Calculated properties

BLYP gives Fe3Al2Si3O12 (Ia-3d) a formation enthalpy of -2.31 eV/atom. Experimentally, it has a formation enthalpy of -5265.5 kJ/mol, or -2.7287 eV/atom (almandine, 298.15 K).